At the DFT-r2SCAN level, a neutral manganese monovacancy (V<sub>Mn</sub>) in Mn-Pt-Cu compound MnPt<sub>4</sub>Cu<sub>3</sub> (I4/mmm) shows a M<sub>tot</sub>(with vacancy) − M<sub>tot</sub>(pristine) of 4.67 μB.
At the DFT-r2SCAN level, a neutral oxygen monovacancy (V<sub>O</sub>) in smithsonite (zinc carbonate) (R-3c) shows a M<sub>tot</sub>(with vacancy) − M<sub>tot</sub>(pristine) of 0.00 μB.
At the DFT-r2SCAN level, a neutral arsenic monovacancy (V<sub>As</sub>) in CoAsS (cobalt sulfarsenide) (P2<sub>1</sub>3) shows a M<sub>tot</sub>(with vacancy) − M<sub>tot</sub>(pristine) of 1 μB.
At the DFT-r2SCAN level, a neutral oxygen monovacancy (V<sub>O</sub>) in bismuth nickel indium oxide BiNi<sub>2</sub>InO<sub>6</sub> (R3) shows a M<sub>tot</sub>(with vacancy) − M<sub>tot</sub>(pristine) of 0.02 μB.
At the DFT-r2SCAN level, a neutral lanthanum monovacancy (V<sub>La</sub>) in X1-lanthanum oxyorthosilicate shows a M<sub>tot</sub>(with vacancy) − M<sub>tot</sub>(pristine) of 1 μB.
At the DFT-r2SCAN level, a neutral oxygen monovacancy (V<sub>O</sub>) in indium gallium aluminum oxide InGa<sub>2</sub>AlO<sub>6</sub> (Cm) shows a M<sub>tot</sub>(with vacancy) − M<sub>tot</sub>(pristine) of 0.00 μB.
At the r2SCAN+U level, a neutral manganese monovacancy (V<sub>Mn</sub>) in silver magnesium manganese oxide Ag<sub>2</sub>MgMnO<sub>4</sub> (P2/m) shows a M<sub>tot</sub>(with vacancy) − M<sub>tot</sub>(pristine) of 6.45 μB.
At the r2SCAN+U level, a neutral Ti monovacancy (V_Ti) in NaGdTi2O6 (Pmn21) shows a M<sub>tot</sub>(with vacancy) − M<sub>tot</sub>(pristine) of 0.00 μB.
According to r2SCAN+rVV10, a neutral nitrogen monovacancy (V<sub>N</sub>) in orthorhombic zinc tin nitride (Pna2<sub>1</sub>) has a M<sub>tot</sub>(with vacancy) − M<sub>tot</sub>(pristine) of 0.00 μB.
According to r2SCAN+rVV10, a neutral molybdenum monovacancy (V<sub>Mo</sub>) in ruthenium molybdenum selenide RuMo<sub>2</sub>Se<sub>4</sub> (P-1) has a M<sub>tot</sub>(with vacancy) − M<sub>tot</sub>(pristine) of 0.00 μB.
At the DFT-r2SCAN level, a neutral cobalt monovacancy (V<sub>Co</sub>) in inverse Heusler Mn<sub>2</sub>CoSi shows a M<sub>tot</sub>(with vacancy) − M<sub>tot</sub>(pristine) of -3 μB.
According to DFT-r2SCAN, a neutral sulfur monovacancy (V<sub>S</sub>) in strontium zinc sulfide Sr<sub>2</sub>ZnS<sub>3</sub> (Pnma) has a M<sub>tot</sub>(with vacancy) − M<sub>tot</sub>(pristine) of 0.00 μB.
At the r2SCAN+rVV10 level, a neutral selenium monovacancy (V<sub>Se</sub>) in sodium copper hafnium selenide NaCuHf<sub>2</sub>Se<sub>5</sub> (Cmcm) shows a M<sub>tot</sub>(with vacancy) − M<sub>tot</sub>(pristine) of 0.00 μB.
At the DFT-r2SCAN level, a neutral Au vacancy in BaAu2In2 (Pnma) shows a M<sub>tot</sub>(with vacancy) − M<sub>tot</sub>(pristine) of 0.00 μB.
At the r2SCAN+U level, a neutral vanadium monovacancy (v<sub>V</sub>) in scheelite gadolinium vanadate shows a M<sub>tot</sub>(with vacancy) − M<sub>tot</sub>(pristine) of 1 μB.
At the DFT-r2SCAN level, a neutral oxygen monovacancy (V<sub>O</sub>) in potassium sodium titanium oxide KNaTiO<sub>3</sub> (C2/c) shows a M<sub>tot</sub>(with vacancy) − M<sub>tot</sub>(pristine) of 0.00 μB.
According to DFT-r2SCAN, a neutral oxygen monovacancy (V<sub>O</sub>) in spinel silver molybdate has a M<sub>tot</sub>(with vacancy) − M<sub>tot</sub>(pristine) of 0.00 μB.
According to DFT-r2SCAN, a neutral germanium monovacancy (V<sub>Ge</sub>) in Hf<sub>2</sub>GeN (P6<sub>3</sub>/mmc) has a M<sub>tot</sub>(with vacancy) − M<sub>tot</sub>(pristine) of 0.00 μB.
According to DFT-r2SCAN, a neutral Ga vacancy in Ga2AlN3 (Imm2) has a M<sub>tot</sub>(with vacancy) − M<sub>tot</sub>(pristine) of 3 μB.
At the DFT-r2SCAN level, a neutral platinum monovacancy (V<sub>Pt</sub>) in Ti-Mn-Pt compound TiMnPt<sub>2</sub> (P4/mmm) shows a M<sub>tot</sub>(with vacancy) − M<sub>tot</sub>(pristine) of -0.19 μB.
According to DFT-r2SCAN, a neutral manganese monovacancy (V<sub>Mn</sub>) in Mn-Al compound Mn<sub>3</sub>Al<sub>5</sub> (I4/mmm) has a M<sub>tot</sub>(with vacancy) − M<sub>tot</sub>(pristine) of 3.39 μB.
According to DFT-r2SCAN, a neutral carbon monovacancy (V<sub>C</sub>) in uranium zirconium carbide UZrC<sub>2</sub> (R-3m) has a M<sub>tot</sub>(with vacancy) − M<sub>tot</sub>(pristine) of 1.37 μB.
According to r2SCAN+rVV10, a neutral Te vacancy in InGa3Te4 (P63mc) has a M<sub>tot</sub>(with vacancy) − M<sub>tot</sub>(pristine) of 0.00 μB.
According to DFT-r2SCAN, a neutral oxygen monovacancy (V<sub>O</sub>) in magnesium aluminum chromium oxide MgAlCrO<sub>4</sub> (Imma) has a M<sub>tot</sub>(with vacancy) − M<sub>tot</sub>(pristine) of 0.00 μB.